Simulation summary

HSE06 run on monoclinic hafnium dioxide, interstitial nitrogen atom, charge 0, spin 1/2, about C1 symmetry, nucleus: N with 1 O at 1.39 Å and 3 Hf at 2.19 to 2.77 Å, part of the defect and with the most spin finished: ¹⁴N isotropic hyperfine coupling constant = 25.2 MHz, nitrogen-14 anisotropic hyperfine parameter (A∥ − a)/2 = 38.2 MHz, ¹⁴N nuclear quadrupole coupling constant = -6.25 MHz, EFG asymmetry parameter η = 0.66, net spin within the atom's Voronoi cell = 0.711 electrons, spin-up minus spin-down s occupation in the atom's PAW sphere = 0.018 electrons